Calculated properties

Crystal & Space group & Functional & Result \\
\hline
orthorhombic Mg$_{2}$Au$_{8}$Ga & Immm & DFT (r2SCAN) & quadrupole coupling size (Ga) 39.6 MHz; highest NQR line (Ga) 19.8 MHz \\
trigonal ZrPd$_{2}$P$_{2}$ & P$\bar{3}$m1 & DFT (r2SCAN) & volume 16.6 Å³/atom \\
orthorhombic Ba$_{4}$GaSi$_{3}$ & Pmm2 & DFT (r2SCAN) & net magnetic moment 0.06 μB/atom \\
BaAcAg4 & P6/mmm & DFT (r2SCAN) & states at the Fermi level per eV per atom of its element (Ba 5d) 0.83; states at the Fermi level per eV per atom of its element (Ac 6d) 1.42; states at the Fermi level per eV per atom of its element (Ac 5f) 0.15; states at the Fermi level per eV per atom of its element (Ag 4d) 0.035 \\